Computed values

formula; system; theory; remark; result
adsorbed HCHO on Hf/N-terminated HfN(100); -; detailed balance with unit sticking on RPBE//rev-vdW-DF2; "the same calculation in rev-vdW-DF2 missed its lab check on binding energies; the program warned about an electronic state"; "log10 of the desorption rate constant in s⁻¹ (200 °C) -2.3; log10 of the desorption rate constant in s⁻¹ (300 °C) 1.1; log10 of the desorption rate constant in s⁻¹ (400 °C) 3.4"
hydroxyl-terminated α-Al2O3(0001) (15.3 μ-OH/nm²); loss peak (mostly the O-H stretch of weakly hydrogen-bonded OH bonded to two Al) in the infrared difference spectrum (after less before, reacting groups only, field normal to the surface, 20 cm-1 line width) of the step O-H* + O-HfCl3* → (O)2HfCl2* + HCl (earlier: HfCl4 binds at O-H and loses Cl as HCl), A_cell = 1.4 nm²; r2SCAN+rVV10; "not checked against measurements; the product may have lower forms"; infrared intensity lost (per cell, as that of one line of the same height) 140 km/mol
(0001) face of titanium with one arsenic atom incorporated substitutionally in its first atomic layer; -; rev-vdW-DF2; magnetic, but relaxed without spin; "height of As above the clean surface's top atoms 0.22 Å; displacement of As from the lattice site 0.22 Å; distance from As to the nearest Ti 2.85 Å; Bader charge of As -1.46 e; largest displacement of a host atom 0.09 Å"
[IrCl5(H2O)]⁻ anion in water; octahedral, S = 1/2; B3LYP-D4/C-PCM with no outer waters; -; "O-H bond length of the most positive H 0.975 Å; zero-point energy 82.9 kJ/mol; coordination number of Ir 6"